When an AlAs0.875P0.125/Al0.6875Ga0.3125As heterostructure on GaAs(001) is calculated with HSE06+SOC, the CBM of Al0.6875Ga0.3125As relative to AlAs0.875P0.125 is 0.219 eV, the VBM of AlAs0.875P0.125 relative to Al0.6875Ga0.3125As is -0.238 eV, the calculated energy gap of AlAs0.875P0.125 is 1.97 eV and the calculated energy gap of Al0.6875Ga0.3125As is 1.95 eV. When a vertical LaOCl/MoSi2N4 heterostructure of monolayers is calculated with r2SCAN+rVV10 with HSE06 band edges, the CBM of LaOCl relative to MoSi2N4 is 1.39 eV. We ran r2SCAN+rVV10 with HSE06 band edges on hexagonal TiSe(10-10) on top of hexagonal LiO(10-12) (remark: this method failed a lab check: a barrier's change between two metals on one substrate) and found that its ΦBn is 1.48 eV and its ΦBp is 2.88 eV. When Pm-3n W(100) on I4/mmm SrO2(001) is calculated with r2SCAN+rVV10, the shortest interatomic distance across the interface is 1.99 Å and the dipole potential step across the interface is 1.35 eV. We ran r2SCAN+rVV10 with HSE06 band edges on the cubic CdS(110)/cubic InP(110) interface and found that its VBM of CdS relative to InP is -0.870 eV and its CBM of CdS relative to InP is -0.142 eV. In the lab, the interface of CdS with InP shows a conduction band offset of 0.56 eV (in size, p-InP on N-CdS, C-V intercept). In the lab, the interface of InP with CdS shows a valence band offset of 0.77 eV (InP's edge is the higher, (110) face, crystalline CdS on InP(110), photoemission). We ran r2SCAN+rVV10 on a B2 ErMg(100)/fcc Cu(100) junction and found that its work of separation (WoS) is 2.86 J m⁻², its shortest interatomic distance across the interface is 2.58 Å and its contact potential difference is -1.48 eV. We ran r2SCAN+rVV10 with HSE06 band edges on trigonal Ta2C(0001) on top of monoclinic AlNbO4(001) (remark: this method failed a lab check: a barrier's change between two metals on one substrate) and found that its ΦBn is 0.741 eV and its ΦBp is 4.37 eV. We ran r2SCAN+rVV10 on a trigonal PtSe2(0001)/hexagonal La(0001) junction and found that its work of separation (WoS) is 2.29 J m⁻², its shortest interatomic distance across the interface is 3.04 Å and its contact potential difference is 1.60 eV. When an orthorhombic GeAsSe(001)/ferroelectric orthorhombic ZrO2(100) junction, lattice match 2 is calculated with r2SCAN+rVV10, the work of separation (WoS) is 0.475 J m⁻², the shortest interatomic distance across the interface is 2.98 Å and the dipole potential step across the interface is -0.808 eV. We ran r2SCAN+rVV10 on P6/mmm YGa2(10-11) on R-3m Sb(0001) and found that its work of separation (WoS) is 0.867 J m⁻², its shortest interatomic distance across the interface is 2.68 Å and its contact potential difference is -0.0606 eV. When P6/mmm LaGa2(0001) on P6/mmm YGa2(0001) is calculated with r2SCAN+rVV10, the work of separation (WoS) is 3.59 J m⁻², the shortest interatomic distance across the interface is 3.14 Å and the contact potential difference is 0.709 eV. We ran r2SCAN with HSE06 band edges on Al on an amorphous HfO2 substrate (remark: a learned potential made the glass; doubtful) and found that its ΦBp is 4.46 eV. We ran r2SCAN+rVV10 with HSE06 band edges on the trigonal MgBr2(0001)/hexagonal BN(0001) interface and found that its VBM of MgBr2 relative to BN is -1.14 eV and its CBM of MgBr2 relative to BN is -1.20 eV. When the trigonal CaMg2As2(0001)/emplectite BiCuS2(001) interface is calculated with r2SCAN+rVV10 with HSE06 band edges, the VBM of CaMg2As2 relative to BiCuS2 is 1.17 eV and the CBM of CaMg2As2 relative to BiCuS2 is 1.81 eV. We ran r2SCAN+rVV10 on a tetragonal AlInAs2(100) [zincblende (110)]/monoclinic As2Te3(201) junction and found that its work of separation (WoS) is 0.392 J m⁻², its shortest interatomic distance across the interface is 2.59 Å and its dipole potential step across the interface is 0.190 eV. We ran r2SCAN+rVV10 on a cubic LaPd3(111)/hexagonal MoSe2(0001) junction and found that its shortest interatomic distance across the interface is 2.76 Å and its dipole potential step across the interface is -0.942 eV. We ran r2SCAN+rVV10 on a fcc Cu(111)/tetragonal BPO4(100) junction (remark: this method failed a lab check: work of separation) and found that its work of separation (WoS) is 0.292 J m⁻². When the W(110)–ScPO4(100) (zircon structure) interface is calculated with r2SCAN+rVV10 with HSE06 band edges, the ΦBn is 2.07 eV. When a CrB-type NiB(010)/cubic CaO(100) junction is calculated with r2SCAN+rVV10 (remark: this method failed a lab check: work of separation), the work of separation (WoS) is 0.797 J m⁻². When a tetragonal TaO2(110)/tetragonal GeO2(100) junction is calculated with r2SCAN+rVV10, the shortest interatomic distance across the interface is 1.85 Å and the dipole potential step across the interface is -1.05 eV. We ran r2SCAN on the (310) surface of Ti8W7 (space group P42/mnm) and found that its E_vac − EF is 4.0 eV. When fcc Pt(100) on top of spinel MgSc2S4(100), lattice match 2 is calculated with r2SCAN+rVV10 with HSE06 band edges (remark: this method failed a lab check: a barrier's change between two metals on one substrate), the ΦBn is 0.446 eV and the ΦBp is 2.16 eV. When β-Mo2N(101) on top of rhombohedral RbErO2(10-14) is calculated with r2SCAN+rVV10 with HSE06 band edges (remark: this method failed a lab check: a barrier's change between two metals on one substrate; 4f levels left out), the ΦBn is 1.16 eV and the ΦBp is 3.93 eV. We ran r2SCAN+rVV10 with HSE06 band edges on cubic ZrN(100) on top of monoclinic LuNbO4(010) (remark: this method failed a lab check: a barrier's change between two metals on one substrate) and found that its ΦBn is 0.636 eV and its ΦBp is 4.57 eV.